With RPBE//rev-vdW-DF2, we obtain for HCHO* dissociation to HCO* and H* on Ru(0001) with 1.9 preadsorbed methylcyclopentadienyl groups per nm² (periodic surface cell of 1.59 square nanometres) (remark: an adsorbed state may be short-lived) a reverse barrier height, E_b,rev, from products at infinite separation on the surface of 0.55 eV.
Calculations on a substitutional F impurity at the O site paired with a vacant Mg site (F_{O}–Va_{Mg}) in MgO (Fm-3m, cubic) (charge +2, spin 3/2, about C2v symmetry, nucleus: O with 6 Mg at 2.04 to 2.14 Å, 2.95 Å from the atom with the most spin, mean of 2 alike) with HSE06 (remark: HSE06, which gave the structure, may spread the hole too far) yield a ¹⁷O A-tensor eigenvalue of smallest magnitude of 1.20 MHz, an oxygen-17 hyperfine interaction tensor eigenvalue with the middle absolute value of 1.22 MHz, a ¹⁷O principal hyperfine coupling constant (largest in magnitude) of -4.16 MHz and a core contribution to the ¹⁷O Fermi contact term of 1.43 MHz.
With r2SCAN, we obtain for substitutional Au paired with the vanadium interstitial in Si-I (spin magnetic moments of 1 and 2 μB in charge states +1 and 0, respectively) (remark: may be a broken-symmetry spin state; from an extrapolated curve; such barriers missed their lab check, and real ones can be far lower) a classical hole capture barrier at charge 0 from the configuration coordinate diagram of 0.12 eV.
Calculations on ZrO2 in the tetragonal P42/nmc structure with Al replacing 12.5% of the cations, charge-balanced by vacancies on 3.12% of the O sites (in-plane cell vectors of the polar phase's (111) plane scaled by 0% biaxial strain, own orientation of lowest energy, one special quasi-random Zr28Al4O62 cell) with HSE06 on r2SCAN+rVV10 geometries (remark: not checked against measurements; the polar phase is strongly distorted; the tetragonal cell is distorted, and is tetragonal only on average) yield an offset of the highest occupied level from that of the polar Pca2_1 film, aligned at the anions of -0.08 eV and an anion-aligned conduction band edge, with the polar Pca21 film's conduction band edge as zero of -0.01 eV.
Calculations on Ce on Ge's site in quartz-type GeO2 with r2SCAN yield a Bader charge of the Ce atom in charge state +2 of 2.45 e, a Bader charge of the Ce atom in charge state 0 of 2.45 e and a Bader charge of the Ce atom in charge state -1 of 2.23 e.
Calculations on Mo((CH3)3CN)2Cl2 adsorbed on Mo(110) precovered with 11.4 O per nm² (periodic surface cell of 1.75 square nanometres) with RPBE//rev-vdW-DF2 (remark: the same calculation in rev-vdW-DF2 missed its lab check on clean surfaces; the layer rearranges into a higher form than its reference, and a lower one may exist; it may split as it lands; the layer has a lower arrangement that the search missed) yield an adsorption energy (negative values indicate binding) of 2.14 eV.
Calculations on Al on Ga's site next to Li on Ga's site in beta-Ga2O3 (C2/m) (charge 0, spin 1, on the Ga site with 4 O at a mean 1.84 Å and the Ga site with 6 O at a mean 2.00 Å, about C1 symmetry, nucleus: O with 3 Ga at 1.85 to 2.00 Å, 2.49 Å from the atom with the most spin) with r2SCAN on HSE06 geometries yield an eQV_zz/h at the ¹⁷O nucleus of 2.91 MHz and a N↑ − N↓ in the atom's Voronoi cell of 0.157 electrons.
With r2SCAN, we obtain for Ga segregated at the Σ3 (112)[1-10] symmetric tilt grain boundary in fcc Al (Al substitutional site, 2.1 Å off the boundary plane, 1 solute/0.78 nm²) (remark: this method missed its lab check) a segregation energy from substitutional solution in bulk aluminum (negative when the solute is bound) of -0.16 eV.
With r2SCAN on r2SCAN+rVV10 geometries, we obtain for a C atom (bonded to 2 O and C) of intact adsorbed EtCOOH on OH-terminated m-ZrO2(-111) (4.5 bridging OH nm⁻²) (adsorbed at a surface density of 0.75 × 10¹⁴ per cm²) (remark: at best metastable, as a reacted form is lower; a bond of the surface opens; less sure, as electrons probably drifted into a level that the hole pulls down) a q_Bader(C) with the core hole (hole charge included) of 0.50 e and an extra electrons in the adsorbate's Bader volumes with the core hole relative to the ground state (overestimate of charge transfer) of 0.24.
Calculations on a substitutional Li impurity at the Al site paired with the H interstitial (Li_{Al}–H_{i}) in 2H-AlN (charge +1, spin 1, about Cs symmetry, nucleus: N with 3 Al at 1.85 to 1.86 Å and 1 Li at 1.90 Å, 3.37 Å from the atom with the most spin) with PBEsol on HSE06 geometries (remark: the ground state is unsure) yield a ¹⁴N isotropic hyperfine coupling constant of 2.14 MHz, a ¹⁴N anisotropic hyperfine constant b (A∥ = a + 2b) of 2.79 MHz, a ¹⁴N NQCC of 0.59 MHz and a N↑ − N↓ in the atom's Voronoi cell of 0.147 electrons.
With r2SCAN+rVV10, we obtain for the reaction B-O + HCl → B-Cl + H-O of one molecule with one B-O bond in BSG oxide with a 4:15 B-to-Si atomic ratio (simulation cell Si30B8O72) (a single B–O bond of 1.37 Å picked for a low-lying TS, where the attacked B has 3 O neighbours and the leaving O has 1 B and 1 Si, inclined at 130° to the bond, with the molecule nearby before it reacts) (remark: the glass is a bond-switching model) a distance between the attacked B and the leaving O of 1.38 angstrom, a B(attacked)–Cl(molecule) distance of 4.18 angstrom, a d(Cl_molecule–H_transferred) of 1.29 angstrom and a leaving O–transferred H separation of 2.02 angstrom.
With rev-vdW-DF2 + harmonic transition-state theory, we obtain for inward diffusion of F at the Al-terminated NiAl(100) surface (the most weakly bound atom of an adsorbed layer of 4.5 F atoms/nm² (3 per cell), with the others left on the surface, from its most stable site up to 2.15 Å deep to that 2.15 to 4.3 Å deep) (remark: not checked against measurements; metastable, as a structure with another adatom moved lies lower) a lg(k/s⁻¹) at 200 °C of 1.1, a lg(k/s⁻¹) at 300 °C of 3.1 and a lg(k/s⁻¹) at 400 °C of 4.5.
Calculations on the reaction CH3* + O* → CH2* + OH* on Rh(100) with harmonic transition-state theory on optB88-vdW//rev-vdW-DF2 (remark: the same calculation in rev-vdW-DF2 missed its lab check on barriers) yield a log₁₀(k_1/s⁻¹), forward step, per site with θ = 1 for each adsorbed reactant, T = 200 °C of 2.6, a log₁₀(k_1/s⁻¹), forward step, per site with θ = 1 for each adsorbed reactant, T = 300 °C of 4.3, a log₁₀(k_1/s⁻¹), forward step, per site with θ = 1 for each adsorbed reactant, T = 400 °C of 5.4 and a log10(k_rev/s⁻¹) at 300 °C, per site at unit coverages of 3.2.
With r2SCAN on HSE06 geometries, we obtain for a substitutional Mn impurity at the Ga site paired with a substitutional P impurity at the N site (Mn_{Ga}–P_{N}) in hexagonal GaN (charge +2, spin 1, about C3v symmetry, nucleus: Ga with 4 N at 1.92 to 2.04 Å, 3.25 Å from the atom with the most spin, mean of 6 alike) a ⁶⁹Ga quadrupole coupling constant of 27.3 MHz and a N↑ − N↓ in the atom's Voronoi cell of 0.006 electrons.
With rev-vdW-DF2, we obtain for Si3H8(ads) → SiH3SiH2(ads) + SiH3(ads) on Si-terminated MoSi2(112) (tetragonal phase) precovered with 8.1×10¹⁴ Cl atoms/cm² (periodic surface cell of 1.24 square nanometres) (remark: this method missed its lab check on clean surfaces' barriers; the layer has a lower arrangement that the search missed; the surface itself rearranges; the layer rearranges into a higher form than its reference, and a lower one may exist; may include a further rebuilding of the surface; DFT didn't follow the whole path) a saddle-point energy with respect to the gaseous reactant of 2.30 eV and a change in transition-state energy from the clean surface, with both energies relative to the gas of 2.32 eV.
Calculations on one Ne atom in a-Sc2O3 (most favorable site in one cell, center to nearest glass atom 2.08 Å before insertion, shortest contact after insertion 2.56 Å for Ne–O) with PBE0-D3(BJ) on r2SCAN+rVV10 geometries (remark: not checked against measurements; a learned potential made the glass; bonds of the glass change) yield a dissolution energy (referenced to the free gas, negative if favorable) of 0.49 eV.
With r2SCAN with HSE06 band edges, we obtain for Ag on Zr's site in Pb2ZrTiO6 (R3m) (remark: such peaks were too low in GaN) an emission peak energy for radiative electron capture in charge state -2 of 1.68 eV.
Calculations on an unsupported 6-cation-layer ZrO2 (001) slab cleaved from the monoclinic P21/c phase (1 Ge (on Zr) per 54 Å² 2×1 cell, clean faces, dopants at the film centre) with r2SCAN+rVV10 (remark: not checked against measurements; the doped film is only metastable) yield a ΔE_sol(Ge) (rutile GeO2 in, monoclinic ZrO2 out) of 0.632 eV per Ge and an absolute change in vacuum-level offset upon doping of 0.16 eV.
Calculations on an O atom (neighbours Ga at 1.84 Å (which has 4 O), Ga at 1.88 Å (4 O), Ga at 1.92 Å (5 O); 1.85 Å from the defect) at an O vacancy (charge +2; the missing O was bonded to 2 Ga and 1 Zn; nearest metals Ga at 1.9 Å, Ga at 2.2 Å, Zn at 2.5 Å, Ga at 3.4 Å and Ga at 3.5 Å) in amorphous GaZnO_x (Ga/Zn = 2/1) with r2SCAN ΔSCF (remark: not checked against measurements; a learned potential made the glass; without the cell's charged background, about 0.2 eV higher per unit of positive charge) yield an oxygen 1s core-level binding energy minus its mean value in the film without defects of 1.24 eV.
With r2SCAN+rVV10, we obtain for the band of the antisymmetric deformation of CH3 bonded to O (6 modes per cell) at the reacting site before the step O-Hf(OMe)3* + H2S → O-Hf(OMe)2(SH)* + MeOH (earlier: Hf(OMe)4 monomer binds at O-H and loses OMe as MeOH) on α-cristobalite SiO2(101) slab bearing 4.9 single silanols (≡Si-OH) per square nanometer of surface (slab model with a cell area of 1.6 nm²) (remark: not checked against measurements) an IR intensity per cell with the field normal to the surface of 9.4 km/mol.
Calculations on Re_5 on clean β-Mo2N(001) (unreacted with the surface) with PBEsol (remark: the same calculation in r2SCAN+rVV10 missed its lab check; rests on an intact structure that is metastable against reacting with the surface) yield a flat-lying to heaped or upright conversion energy of -1.04 eV.
With ωB97M-V/C-PCM//B3LYP-D4, we obtain for Si-Ge bond oxidation by H2O2 + F⁻ (aqueous, SiGe cluster model SiH(OH)2-GeH3) (extra explicit H2O: 3, etchant: 1 M and preassociated, oxidation: multistep) (remark: this method missed its lab check) a ΔG of the reactant complex vs. separated reactants (25 °C) of 2.1 kJ mol⁻¹, a Gibbs energy of activation Δ‡G for TS1 measured from the isolated reactants (formation of the Si-F bond, 25 °C) of 29.8 kJ mol⁻¹, a free energy of intermediate 1 (adduct) at 25 °C with respect to the separated reactants of 17.6 kJ mol⁻¹, a Gibbs free energy of the second intermediate (bond cleaved, new group on the central atom) relative to the separated reactants at 25 °C of -14.7 kJ mol⁻¹, a Gibbs energy of the third transition state relative to the separated reactants (Ge-O forms, O-O breaks and 2 H transfers, 25 °C) of 39.6 kJ/mol and a free energy of the product complex with respect to the isolated reactants at 25 °C of -464.4 kJ mol⁻¹.
Calculations on an O atom (neighbours Ga at 1.87 Å (which has 4 O), Ga at 1.88 Å (4 O), Ga at 1.97 Å (4 O)) in amorphous InGaO_x (In/Ga = 1/2) (defect-free quenched configuration #8) with HSE06 ΔSCF on r2SCAN geometries (remark: not checked against measurements; a learned potential made the glass) yield an oxygen 1s core-level binding energy minus its mean value in the film without defects of 1.03 eV.
Calculations on one impact of a neutral 50 eV Ar atom on bare Cu(111) (incident at 30° from the normal, on a line that passes 0.53 Å from Cu at the top and 1.92 Å from Cu at the top, slab at 0 K, at the moment of the greatest force on the projectile) with r2SCAN molecular dynamics (remark: one trajectory, not a mean) yield a F_net on the projectile of 110.0 eV/Å, a distance between the projectile and the nearest Cu atom of 1.27 angstrom, a projectile depth coordinate measured from the host's highest atom (positive into the solid) of -0.82 angstrom and a projectile kinetic energy E_k of 11.87 eV.